Computed values

Task: estimate the a search for hops corrected in HSE06 (with a learned potential, which alone relaxed some or all structures) result for Li6VO5Cl (space group F-43m, No. 216) (ion: Li, by: vacancy, directions: 3).
Answer: activation energy for lithium migration in all three dimensions by the vacancy mechanism, calculated with HSE06 0.28 eV

Task: estimate the the study of doping limits (r2SCAN+rVV10, against HSE06's band edges) result for Mg17OsS18 (space group Pmmm, No. 47).
Answer: E_pin(p-type) − E_VBM -0.85 eV and n-type dopability limit below the conduction-band minimum (CBM) 2.55 eV

Q: What does HSE06 give for SrZn2N2 (space group P-3m1, No. 164)?
A: The mean atomic volume is 13.4 Å³ per atom.

Task: estimate the HSE06 result for RuTeS (space group P21/c).
Answer: calculated band-gap energy 1.50 eV

Q: What does r2SCAN+U give for Ba7CoV6O21Cl4 (space group Cmcm)?
A: The calculated direct band gap is 3.07 eV and the calculated electronic band gap E_g with SOC included is 3.07 eV.

Q: What does HSE06 give for Sr3Lu(BO3)3 (space group P1, No. 1)?
A: The calculated direct band gap is 5.88 eV, the calculated density is 4.74 g/cm³ and the energy relative to competing phases is 13 meV/atom.

Q: What does r2SCAN give for V6Cd3C4 (space group P-31m, No. 162)?
A: The magnetization M is 0.00 Bohr magnetons per atom.

Task: estimate the PBEsol result for Sc3ZrTiN5 (space group I4mm, No. 107).
Answer: mean atomic volume 10.9 Å³ per atom